DFT results

According to r2SCAN, Lu8CoIn3 (space group P63mc) has a Lu-5d N(E$_{F}$) per eV per Lu atom of 0.15, a Lu-4f N(E$_{F}$) per eV per Lu atom of 0.00, a Co-3d N(E$_{F}$) per eV per Co atom of 0.099, an In-5s N(E$_{F}$) per eV per In atom of 0.005 and an In-5p N(E$_{F}$) per eV per In atom of 0.067.
At the r2SCAN level, CaMgZn$_{2}$Al (space group I-4m2, tetragonal) shows a Ca-3d N(E$_{F}$) per eV per Ca atom of 0.58, a Zn-3d N(E$_{F}$) per eV per Zn atom of 0.009 and an Al-3p N(E$_{F}$) per eV per Al atom of 0.71.